Formula & Space group & Case & Functional & Remark & Result \\
\hline
CuSbS (010) & Pnma & film thickness 5.9 Å & DFT-HSE06 & - & theoretical minimum direct energy gap 1.315 eV \\
strontium hexafluorotitanate & R3̄m & - & HISS & - & theoretical minimum direct energy gap 7.835 eV; hole eff. mass (directional harmonic avg.) 2.655 mₑ \\
In3Ga2PSb4 & Imm2 & (100) surface, 8.8 Å film & DFT-r2SCAN & - & theoretical minimum direct energy gap 0.771 eV \\
SrHOCl (112̄0) & P6₃mc & film thickness 6.2 Å & DFT-PBEsol & - & theoretical minimum direct energy gap 4.096 eV \\
Na₃Ba₃As₂Bi & P6̄2m & - & r²SCAN+SOC & - & theoretical minimum direct energy gap 0.972 eV \\
Na₂LiCoH₆ (112̄0) & P3̄m1 & film thickness 10.0 Å & DFT-HSE06 & - & theoretical minimum direct energy gap 3.795 eV \\
Sc₄SnC₂Se (112̄0) & P6̄m2 & film thickness 5.1 Å & DFT-r2SCAN & - & theoretical minimum direct energy gap 0.233 eV \\
ordered CaAuP₀.₅Sb₀.₅ (112̄0) & P3m1 & film thickness 8.9 Å & DFT-HSE06 & - & theoretical minimum direct energy gap 1.205 eV \\
CoI₃ & C2/m & ultrathin sheet, 1 monolayer & r²SCAN+rVV10 & - & theoretical minimum direct energy gap 1.152 eV \\
AgTl₃Te₂ (010) & P2₁/c & film thickness 11.1 Å & DFT-HSE06 & doubtful: differences from other cells or methods may come from unequal k-meshes, smearings or other settings & theoretical minimum direct energy gap 1.367 eV \\
MgCuP & P63mc & (11-20) surface, 3.9 Å film & vdW-DF2 & - & theoretical minimum direct energy gap 0.284 eV \\
Ga₂SSeTe (010) & Cc & film thickness 13.7 Å & DFT-HSE06 & - & theoretical minimum direct energy gap 1.748 eV \\